Task: estimate the PBEsol on HSE06 geometries result for the Si_i defect in diamond cubic Si in Fd-3m (charge +1, spin 1/2, about C3v symmetry, nucleus: Si with 5 Si at 2.35 to 2.47 Å, 2.41 Å from the atom with the most spin, mean of 3 alike) (remark: this charge is never the stable one; the isotropic part lacks core polarization).
Answer: ²⁹Si isotropic hyperfine coupling constant -34.6 MHz and silicon-29 dipolar hyperfine coupling constant (A∥ − A_iso)/2 -2.66 MHz

Task: estimate the HSE06 result for B on Si's site next to interstitial H in 4H-SiC in P63mc (4H polytype, charge -1, spin 1/2, on the hexagonal site of Si, about C3v symmetry, nucleus: Si with 4 C at 1.87 to 1.91 Å, 2.55 Å from the atom with the most spin, mean of 3 alike) (remark: the isotropic part lacks core polarization).
Answer: ²⁹Si isotropic hyperfine coupling constant -26.7 MHz and silicon-29 dipolar hyperfine coupling constant (A∥ − A_iso)/2 -1.93 MHz

Q: What does PBEsol on HSE06 geometries give for V_O–H_i in alpha-quartz SiO2 (charge 0, spin 1/2, about C1 symmetry, nucleus: Si with 3 O at 1.62 to 1.64 Å, with the most spin) (remark: this charge is never the stable one; the isotropic part lacks core polarization)?
A: The ²⁹Si isotropic hyperfine coupling constant is -1121 MHz and the silicon-29 dipolar hyperfine coupling constant (A∥ − A_iso)/2 is -53.8 MHz.

Q: What does PBEsol on HSE06 geometries give for B on Si's site next to C on N's site in beta-Si3N4 in P63/m (charge +1, spin 1/2, on the N site with 3 Si at a mean 1.73 Å, about C1 symmetry, nucleus: Si with 4 N at 1.71 to 1.91 Å, 2.81 Å from the atom with the most spin) (remark: the isotropic part lacks core polarization)?
A: The ²⁹Si isotropic hyperfine coupling constant is -60.8 MHz and the silicon-29 dipolar hyperfine coupling constant (A∥ − A_iso)/2 is -3.94 MHz.